First-principles data

formula & symmetry & case & method & remark & result \\
\hline
bixbyite indium sesquioxide & - & La atom occupying an In lattice site, In site with C2 symmetry, charge state +2, free-carrier scattering neglected, defect concentration 1 × 10²⁰ cm⁻³ & r2SCAN + T-matrix and Boltzmann transport & this method missed its lab check on dopants that give free carriers; the defect's scattering is probably a little low; rough, as an atom is too loosely held to be harmonic & 200 K lattice thermal conductivity 9.91 W/mK; 400 K lattice thermal conductivity 5.99 W/mK; 600 K lattice thermal conductivity 4.54 W/mK \\
polar orthorhombic (Pca21) ZrO2 with Al on 3.12% of the cation sites and H on 1.56% of the anion sites & - & 0 GPa, one Zr31AlO63H quasirandom supercell, spatially uniform +P to −P switching, tetragonal pathway & DFT-PBEsol & the same calculation in r2SCAN+rVV10 missed its lab check; real films switch at far lower fields & forward-switching intrinsic E_c, from the steepest gradient of the energy–polarization path 9.6 MV/cm; E_c,int from the path's maximum slope, backward direction 7.4 MV/cm \\
(110) face of rutile SnO2 without adsorbates & - & ligand transfer O* + CF4 → O-CF3* + F*, which hands F to a top Sn atom (originally bonded to 5 O), lateral cell area of 1.29 nm² & rev-vdW-DF2//r2SCAN+rVV10 & not checked against measurements; sensitive to the slab's thickness & adsorption energy of the reactant in the initial state, negative when bound -0.28 eV; reaction energy from the separated reactants to the product -1.66 eV \\
protonolysis reaction SnClF(g) + HF(g) → SnF2(g) + HCl(g) & - & - & PW6B95-D3(BJ)//ωB97X-D3(BJ) & the same calculation in ωB97M-V missed its lab check on activation energies; the saddle lies below the separated products & ΔH‡(298 K) relative to separated reactants on the singlet surface -6.7 kJ mol⁻¹ \\
wurtzite AlN with C and O substituting for 4.17% and 4.17% of the anions, respectively & - & mechanically free, Al48C2N44O2 cell, homogeneous polarity inversion along the layered hexagonal pathway & HSE06 on r2SCAN+rVV10 geometries & not checked against measurements & ferroelectric switching barrier 204.5 meV per formula unit \\
amorphous Ga-Zn mixed oxide with a molar Ga-to-Zn ratio of 2:1 & - & O atom (bonded to 3 Ga; 2.99 Å from the defect) at an O vacancy (charge 0; the missing O was bonded to 3 Ga; nearest metals Ga at 1.4 Å, Ga at 1.5 Å, Ga at 2.8 Å, Ga at 3.4 Å and Ga at 3.6 Å) & HSE06 on r2SCAN geometries & such values missed their lab check; a learned potential made the glass; includes a lasting rearrangement of the glass & nuclear quadrupole coupling constant C_Q of ¹⁷O 6.76 MHz \\
orthorhombic MoN (molybdenum mononitride) & Pnma & diffusion of interstitial P, P on the N site with that N atom displaced, slowest direction, along [100] & r2SCAN+rVV10 + harmonic transition-state theory on rescaled r2SCAN geometries and vibrations & not checked against measurements; the small cell strains the interstitial, raising its energy; the small cell strains the saddle, raising its energy; one saddle of the network is mostly a move of host atoms, with an assumed prefactor; a lower path may have been missed; most of the impurity would be trapped at vacancies, so a measured diffusivity would be lower; reaching this path from the most stable site may cost more & log10 of the diffusion coefficient in m²/s at 100 °C -59.3; log10 of the diffusion coefficient in m²/s at 400 °C -35.8; log10 of the diffusion coefficient in m²/s at 800 °C -24.9; effective activation energy of diffusivity, −k_B d(ln D)/d(1/T), at 400 °C 3.90 eV; log10 D_0 (D_0 in m²/s, T = 400 °C) -6.6 \\
beta-silicon nitride & P63/m & complex formed by a P atom occupying a Si lattice site and a P atom occupying a Si lattice site, μ_tot(q = +1) = 1 μB, μ_tot(q = 0) = 0 μB, q = +1 in a metastable atomic configuration & DD-r2SCAN + one-dimensional multiphonon theory with HSE06 coupling & it has rearranged away from the named sites; one charge is never the lowest (negative U); from an extrapolated curve; such values missed their lab check badly, and real capture can be far faster & direct multiphonon hole capture cross-section at room temperature, charge state 0 3.5e-18 cm² \\
the reaction Si3H8* → SiH3SiH2* + SiH3* on Si-terminated IrSi(011) (axes b < a < c) precovered with 5.1 F per nm² & - & 1.57 nm² cell & harmonic transition-state theory on RPBE//rev-vdW-DF2 & the surface itself rearranges; any barrier to entering the layer is left out; only an estimate, as no saddle converged; further bonds break past the saddle & log10 of the reactive sticking coefficient at 300 °C, neglecting site blocking by the layer -13.7 \\
AlCpI adsorbed on Al-terminated NiAl(100) & - & - & optB88-vdW//rev-vdW-DF2 & the same calculation in rev-vdW-DF2 missed its lab check; an adsorbate's ring lies on the surface, and has nearly left its metal; some starts fell apart, so it may be short-lived & E_f (vs. Al(s), CH4(g), HI(g), H2(g)) 1.95 eV \\
Cl adatom added to Al/Co-terminated CoAl(110) precovered with Cl at 6.6 nm⁻² & - & simulation cell of 0.91 nm² in the surface plane & rev-vdW-DF2 & this method missed its lab check on clean surfaces & surface binding energy of the adsorbate, E_b (negative if bound) -2.92 eV; E_ads − E_ads(clean surface), positive if weaker 0.90 eV \\
amorphous In-Ga-Zn-O (In:Ga:Zn = 4:1:1) & - & In atom (bonded to 5 O; 2.65 Å from the defect) at an O vacancy (charge 0; the missing O was bonded to 4 In; nearest metals In at 2.0 Å, In at 2.1 Å, In at 2.5 Å, In at 2.7 Å and Ga at 3.4 Å) & HSE06 on r2SCAN geometries & such values missed their lab check, which had only other elements; a learned potential made the glass & QCC C_Q for In-115 -216 MHz \\
tetragonal CuAl2 (copper dialuminide) & I4/mcm & C16, [1-11](110) shear, all other σ_ij = 0 & DFT-PBEsol & the same calculation in r2SCAN missed its lab check & theoretical strength in shear τ_th (first local maximum of the Cauchy stress) 6.85 GPa \\
the transition state for diffusion of N into the stepped Ir(211) surface & - & the most weakly bound atom of an adsorbed layer of 9.6 N atoms/nm² (7 per cell), with the others left on the surface, between its most stable site up to 2.15 Å deep and that 2.15 to 4.3 Å deep & rev-vdW-DF2 & - & maximum displacement of a substrate atom due to all N atoms in the supercell 1.67 angstrom; substrate distortion energy E_dist per cell from all nitrogen atoms combined 6.68 eV \\
O interstitial in an amorphous In-Ga mixed oxide (In:Ga = 2:1 by moles of metal) & - & at a site where it rests at charge 0 as a peroxide ion, with O bonded to In at 2.18 Å, In at 2.23 Å, In at 2.26 Å, and O bonded to In at 2.17 Å, In at 2.43 Å, In at 2.56 Å, Fermi level at the conduction band minimum, against ½O2 & DD-PBE0 & a learned potential made the glass; not checked against measurements, and a related check on crystals missed; one site in one model & defect formation energy E^f[X^q] for q = -2 -1.53 eV \\
amorphous In-Ga mixed oxide with a molar In-to-Ga ratio of 1:1 & - & Ga atom (bonded to 5 O; 3.96 Å from the defect) at interstitial H (charge -1; as a hydroxyl; nearest metals Ga at 2.4 Å, Ga at 2.6 Å, Ga at 2.6 Å, In at 2.7 Å and In at 3.4 Å) & HSE06 on r2SCAN geometries & such values missed their lab check; a learned potential made the glass; metals trap two of the electrons, and in HSE06 such forms are almost never as stable as charge +1 & nuclear quadrupole coupling constant C_Q of ⁷¹Ga 16.3 MHz \\